{"formula": "InGaZnO4 quenched into the amorphous state at 270 K ps⁻¹", "case": "Zn atom (bonded to 4 O; 2.71 Å from the defect) at interstitial H (charge -1; as a hydroxyl; nearest metals Ga at 2.5 Å, Zn at 2.6 Å, Zn at 2.7 Å, In at 2.7 Å and Zn at 2.8 Å)", "xc": "r2SCAN", "remark": "such values missed their lab check; a learned potential made the glass; it may ionize in a larger cell; metals trap two of the electrons, and in HSE06 such forms are almost never as stable as charge +1; includes a lasting rearrangement of the glass", "nuclear quadrupole coupling constant C_Q of ⁶⁷Zn [MHz]": 19.6, "asymmetry parameter of the nuclear quadrupole interaction": 0.33}